We ran DFT (r2SCAN) on CoGe$_2$Ni$_3$Si$_2$ [Pm] and found that its electronic density of states near the Fermi level (within about 0.2 eV) is 0.284 states/eV per atom.

We ran TPSS on ClMn$_2$P [P3m1] (spins alternating (11-20) planes) and found that its electronic density of states near the Fermi level (within about 0.2 eV) is 0.535 states/eV per atom and its largest on-site spin moment is 3.397 Bohr magnetons.

When ordered TaAs$_{0.5}$P$_{0.5}$ [Imm2] (+1% uniaxial strain along [010]) is calculated with DFT (LDA), the electronic density of states near the Fermi level (within about 0.2 eV) is 0.145 states/eV per atom.

We ran DFT (PBEsol) on Al$_2$Ba$_3$Si$_2$ [Immm] (+1% biaxial strain in the (010) plane) and found that its electronic density of states near the Fermi level (within about 0.2 eV) is 0.521 states/eV per atom, its strain energy E$_s$ is 1.319 meV atom⁻¹ and its mean in-plane stress σ$_∥$ (positive = tensile) is 0.803 GPa.

We ran DFT (PBE) on GeHfSi$_3$Ti [C2] (-2.4% biaxial strain in the (010) plane, other dimensions held) and found that its electronic density of states near the Fermi level (within about 0.2 eV) is 0.331 states/eV per atom, its strain energy E$_s$ is 24.53 meV atom⁻¹ and its mean in-plane stress σ$_∥$ (positive = tensile) is -10.91 GPa.

We ran DFT (r2SCAN) on CdLaLiP$_2$ [Pmmm] (remark: doubtful) and found that its electronic density of states near the Fermi level (within about 0.2 eV) is 0.199 states/eV per atom.

When ordered Zn$_{0.5}$Cd$_{0.5}$Se [P4mm] (on the lattice of SnCdSe2) is calculated with rev-vdW-DF2, the electronic density of states near the Fermi level (within about 0.2 eV) is 0.426 states/eV per atom and the Fermi velocity averaged over the Fermi surface is 4.438 10⁵ m/s.

We ran DFT (r2SCAN) on rock-salt yttrium antimonide [Fm$\bar{3}$m] and found that its electronic density of states near the Fermi level (within about 0.2 eV) is 0.109 states/eV per atom.

We ran DFT (PBE) on AsInPd$_2$ [Pmn2$_1$] and found that its electronic density of states near the Fermi level (within about 0.2 eV) is 0.276 states/eV per atom.

When InN$_2$Y [P4/mmm] is calculated with RPBE (remark: doubtful), the electronic density of states near the Fermi level (within about 0.2 eV) is 0.039 states/eV per atom.

When LuGa3 [Pm-3m] is calculated with DFT (PBE), the electronic density of states near the Fermi level (within about 0.2 eV) is 0.381 states/eV per atom, the Fermi velocity averaged over the Fermi surface is 8.024 10⁵ m/s, the arithmetic mean of the Voigt and Reuss shear moduli is 37.41 GPa, the aggregate Young's modulus Y (VRH) is 94.95 GPa, the elastic tensor component C$_{11}$ is 117.0 GPa and the elastic tensor component C$_{12}$ is 44.27 GPa.

We ran DFT (PBE) on Ga$_3$Pt$_2$ [P$\bar{3}$m1] (remark: doubtful) and found that its electronic density of states near the Fermi level (within about 0.2 eV) is 0.232 states/eV per atom.

When Pt$_2$Rh [P$\bar{3}$m1] (+1.5% biaxial strain in the (0001) plane) is calculated with revPBE, the electronic density of states near the Fermi level (within about 0.2 eV) is 1.895 states/eV per atom and the Fermi velocity averaged over the Fermi surface is 3.525 10⁵ m/s.

We ran revPBE on Li4AgAlSn2 [C2/m] and found that its electronic density of states near the Fermi level (within about 0.2 eV) is 0.298 states/eV per atom.

When rock-salt zirconium mononitride [Fm$\bar{3}$m] is calculated with rSCAN, the electronic density of states near the Fermi level (within about 0.2 eV) is 0.324 states/eV per atom and the Fermi velocity averaged over the Fermi surface is 10.46 10⁵ m/s.

We ran DFT (r2SCAN) on NaCl-type zinc telluride and found that its electronic density of states near the Fermi level (within about 0.2 eV) is 0.432 states/eV per atom and its Fermi velocity averaged over the Fermi surface is 6.210 10⁵ m/s.